First-principles data

crystal	system	functional	remark	undoped-host energy of the Γ–Z conduction valley 0.21 of the way from Γ toward Z, measured from the CBM [eV]	change on doping of the conduction-band valley energy at 0.21 from Γ to Z relative to E$_C$ [eV]	energy of the R-point conduction-band valley above the conduction-band minimum (undoped host) [eV]	doping-induced change in the energy of the R-point electron valley above the conduction band edge [eV]
InAlP2 (P-4m2) with Mg on 6.25% of the Al sites (6.8×10²⁰ cm⁻³)	ordered alloy, periodic array of neutral dopants, at the undoped r2SCAN lattice, no spin-orbit coupling	LAK on r2SCAN geometries	not checked against measurements	0.137	0.003	0.323	-0.018